Computed values

r2SCAN+rVV10 run on MgB2(0001)/hexagonal NbN(10-11), fit 4 finished: work of separation per unit area = 4.88 J/m², shortest distance across the interface = 2.28 Å, ΔΦ (MgB2 relative to NbN) = 2.16 eV
r2SCAN+rVV10 run on TiAl(110)/CaS(100) (remark: this method failed a lab check: work of separation) finished: work of separation per unit area = 1.43 J/m²
r2SCAN+rVV10 run on P63mc CdSe(10-10) on P21/c ZrO2(11-1) finished: work of separation per unit area = 0.670 J/m², shortest distance across the interface = 2.36 Å, interfacial dipole energy = 0.685 eV
r2SCAN+rVV10 run on MoN(10-11)/Nb(110) finished: work of separation per unit area = 4.62 J/m², shortest distance across the interface = 1.98 Å, ΔΦ (MoN relative to Nb) = -0.761 eV
r2SCAN+rVV10 run on Ir(100)/Sb2S3(100) (remark: this method failed a lab check: work of separation) finished: work of separation per unit area = 2.20 J/m²
r2SCAN+rVV10 run on TmAu(100)/TiSi(210) finished: work of separation per unit area = 2.54 J/m², shortest distance across the interface = 2.71 Å, ΔΦ (TmAu relative to TiSi) = -0.781 eV
r2SCAN+rVV10 run on GeS(100)/InGaZnO4(11-20) finished: work of separation per unit area = 0.690 J/m², shortest distance across the interface = 1.92 Å, interfacial dipole energy = 0.0859 eV
r2SCAN+rVV10 run on V2AlC(0001)/hexagonal GaN(11-20) (remark: this method failed a lab check: work of separation) finished: work of separation per unit area = 3.36 J/m²
r2SCAN+rVV10 run on Fm-3m TiN(100) on Pm-3m BaZrO3(100) (remark: this method failed a lab check: work of separation) finished: work of separation per unit area = 2.56 J/m²
r2SCAN+rVV10 run on Fm-3m NdS(100) on R-3m HgIn(11-20) finished: work of separation per unit area = 1.06 J/m², shortest distance across the interface = 3.23 Å, ΔΦ (NdS relative to HgIn) = -1.62 eV
r2SCAN+rVV10 run on Fm-3m BaF2(111) on P21/m ZrSe3(001) finished: work of separation per unit area = 0.285 J/m², shortest distance across the interface = 3.24 Å, interfacial dipole energy = -0.0680 eV
r2SCAN+rVV10 run on I4/mmm PbF4(001) on F-43m SiC(110), fit 2 finished: work of separation per unit area = 3.57 J/m², shortest distance across the interface = 1.44 Å, interfacial dipole energy = 2.91 eV
r2SCAN+rVV10 run on HfN(100)/Ni3Si(110), fit 3 finished: work of separation per unit area = 3.59 J/m², shortest distance across the interface = 1.87 Å, ΔΦ (HfN relative to Ni3Si) = -2.24 eV
r2SCAN+rVV10 run on CdSiAs2(101)/InGaAs2(100) [zincblende (110)] finished: work of separation per unit area = 0.700 J/m², shortest distance across the interface = 2.55 Å, interfacial dipole energy = 0.167 eV
r2SCAN+rVV10 run on NaCl(100)/Ag2SO4(011), fit 2 finished: work of separation per unit area = 0.476 J/m², shortest distance across the interface = 2.32 Å, interfacial dipole energy = -0.583 eV
r2SCAN+rVV10 run on BaZrO3(100)/WSe2(0001) finished: work of separation per unit area = 0.510 J/m², shortest distance across the interface = 3.03 Å, interfacial dipole energy = 0.0494 eV
r2SCAN+rVV10 run on Pd(100)/ZrSi2(021) finished: work of separation per unit area = 4.26 J/m², shortest distance across the interface = 2.21 Å, ΔΦ (Pd relative to ZrSi2) = 0.307 eV
r2SCAN+rVV10 run on PbO(100)/MgB9N(0001) finished: work of separation per unit area = 0.251 J/m², shortest distance across the interface = 2.01 Å, interfacial dipole energy = -1.19 eV
r2SCAN+rVV10 run on TiN(001) on AlF3(11−20) (rhombohedral trifluoride structure) (remark: this method failed a lab check: a work of adhesion's change between two substrates) finished: interface separation energy = 0.520 J/m², work of adhesion Wad (at most 2γ_metal) = 0.523 J/m², equilibrium wetting angle θeq = 135 °
r2SCAN+rVV10 run on P-3m1 Sm2O2S(0001) on Amm2 BaTiO3(100) finished: work of separation per unit area = 1.46 J/m², shortest distance across the interface = 1.81 Å, interfacial dipole energy = -0.619 eV
r2SCAN+rVV10 run on SrF2(111)/hexagonal CdS(0001)A, fit 2 finished: work of separation per unit area = 0.696 J/m², shortest distance across the interface = 2.33 Å, interfacial dipole energy = -0.428 eV
r2SCAN+rVV10 run on TiC(100)/AlN(10-10) (remark: this method failed a lab check: work of separation) finished: work of separation per unit area = 1.56 J/m²
r2SCAN+rVV10 run on ZnF2(101)/BaSiO3(001) finished: work of separation per unit area = 1.06 J/m², shortest distance across the interface = 1.99 Å, interfacial dipole energy = 2.68 eV
r2SCAN+rVV10 run on I4/mmm MoSi2(001) on F-43m BeTe(100), fit 2 (remark: this method failed a lab check: work of separation) finished: work of separation per unit area = 1.15 J/m²
r2SCAN+rVV10 run on SrF2(110)/Nb2O5(001) finished: work of separation per unit area = 0.470 J/m², shortest distance across the interface = 1.99 Å, interfacial dipole energy = -1.17 eV
r2SCAN+rVV10 run on BaTe(100)/Zr3GeO8(001) finished: work of separation per unit area = 0.756 J/m², shortest distance across the interface = 2.81 Å, interfacial dipole energy = -0.800 eV
r2SCAN+rVV10 run on Fm-3m CaF2(111) on P63mc ZnO(0001)A finished: work of separation per unit area = 0.864 J/m², shortest distance across the interface = 2.03 Å, interfacial dipole energy = 2.14 eV
r2SCAN+rVV10 run on P63/mmc WSe2(0001) on Pnma GeSe(100) finished: work of separation per unit area = 0.383 J/m², shortest distance across the interface = 3.43 Å, interfacial dipole energy = -0.0455 eV
r2SCAN+rVV10 run on NiSi3P4(102)/ferroelectric orthorhombic ZrO2(110) finished: work of separation per unit area = 1.87 J/m², shortest distance across the interface = 1.65 Å, interfacial dipole energy = 2.57 eV
r2SCAN+rVV10 run on SrHfO3(001)/rhombohedral BaTiO3(11-20) finished: work of separation per unit area = 3.13 J/m², shortest distance across the interface = 1.92 Å, interfacial dipole energy = 0.367 eV
r2SCAN+rVV10 run on hexagonal BN(0001)/GaP(111)A, fit 3 finished: work of separation per unit area = 0.372 J/m², shortest distance across the interface = 3.35 Å, interfacial dipole energy = -0.407 eV
r2SCAN+rVV10 run on NiSi(011)/CdCl2(0001), fit 2 (remark: this method failed a lab check: work of separation) finished: work of separation per unit area = 0.229 J/m²